Calculated properties

orthorhombic AgNCO (space group Cmcm, no. 63), under an applied pressure of 8 GPa
functional: HSE06+D3
effective mass of electrons: 0.56 m_0

GeTeF6 (space group R-3), at 5 GPa
functional: HSE
effective mass of electrons: 0.83 m_0

rhombohedral Be2KBO3Cl2 (space group R32, no. 155)
functional: r²SCAN
effective mass of electrons: 0.49 m_0

triclinic C4H4TlI3N2 (space group P-1, no. 2)
functional: rVV10
remark: doubtful
effective mass of electrons: 1.51 m_0

orthorhombic CS2 (space group Pnma, no. 62)
functional: r²SCAN+D3(BJ)
remark: doubtful
effective mass of electrons: 1.47 m_0

K2HgSiTe4 (space group I-42m), +1.5% uniaxial strain along [001]
functional: HSE
effective mass of electrons: 0.36 m_0

monoclinic Ge6SnSi3C6 (space group Pm, no. 6), -1% equibiaxial strain in (001)
functional: GGA-PBEsol
remark: doubtful: the gap is so narrow that the bands may be inverted
effective mass of electrons: 0.21 m_0

C8H2F4O4 (space group C2/m), at 4.5 GPa
functional: rVV10
remark: doubtful
effective mass of electrons: 2.99 m_0

orthorhombic PtCaO3 (space group Cmcm, no. 63)
functional: TASK
effective mass of electrons: 1.18 m_0

orthorhombic Cd2BeSeTe2 (space group Imm2, no. 44)
functional: mBJ
effective mass of electrons: 0.18 m_0

CsNa2SbSe4 (space group I-42m), +0.8% uniaxial strain along [100]
functional: r²SCAN
effective mass of electrons: 0.81 m_0

trigonal Ti2ZrSr3O9 (space group P-3m1, no. 164)
functional: PBEsol+U
effective mass of electrons: 0.62 m_0

CsGeO6Cl (space group P312), -0.8% uniaxial strain along [11-20]
functional: GGA-PBEsol
effective mass of electrons: 0.72 m_0

orthorhombic ZnSiSbAs (space group I212121, no. 24)
functional: r²SCAN
effective mass of electrons: 0.09 m_0

CsNa2VSe4 (space group I-42m)
functional: rSCAN
effective mass of electrons: 1.05 m_0

rhombohedral LaRbS2 (space group R-3m, no. 166), constrained to the RbLaSe2 lattice
functional: HSE
effective mass of electrons: 0.66 m_0

monoclinic AuSr2AsO6 (space group C2/m, no. 12), (010) biaxial strain, ε_∥ = +1.5%, ε_⊥ = 0
functional: r²SCAN
effective mass of electrons: 3.64 m_0

orthorhombic C16H8Se3 (space group P212121, no. 19), constrained to the C16H8S3 lattice
functional: r²SCAN+D3(BJ)
effective mass of electrons: 2.61 m_0

rhombohedral NiPt4Ti5Ge5 (space group R3m, no. 160)
functional: r²SCAN
effective mass of electrons: 2.38 m_0

face-centered cubic Ar, under an applied pressure of 3 GPa
functional: vdW-DF3-opt2
effective mass of electrons: 0.48 m_0
experiment: Ar (solid, Fm-3m) at ambient pressure: electron mass 0.5 m_e (from Wannier series of Xe impurity, impurity exciton spectra)

monoclinic Cd4Se3Te (space group Cm, no. 8), (100) biaxial strain, ε_∥ = +2.4%, ε_⊥ = 0
functional: GGA-PBEsol
remark: doubtful: the gap is so narrow that the bands may be inverted
effective mass of electrons: 0.04 m_0

tetragonal SnPb4Se2Te3 (space group I4mm, no. 107)
functional: r²SCAN
effective mass of electrons: 1.43 m_0

cubic Kr (space group Fm-3m, no. 225), (111) biaxial strain, ε_∥ = +3%, ε_⊥ = 0
functional: HSE06+D3
effective mass of electrons: 0.54 m_0
experiment: unstrained Kr (solid, Fm-3m): electron mass 0.5 m_e (from Wannier series of methyl iodide impurity, impurity absorption spectra)

monoclinic GeSbSe (space group C2/m, no. 12)
functional: r²SCAN+D3(BJ)
remark: doubtful: the gap is so narrow that the bands may be inverted
effective mass of electrons: 0.44 m_0